## PdCo (P-3m1, trigonal)
DFT (PBE) results
density of states within about 0.2 eV of the Fermi level: 0.803 states/eV per atom
mean Fermi velocity: 3.912 10⁵ m/s
spin polarisation near the Fermi level: -55.93 %
largest spin moment on one atom: 1.873 μB
measured: PdCo (phase not stated): ordered moment = 1.97 μB (for Co, neutron diffraction)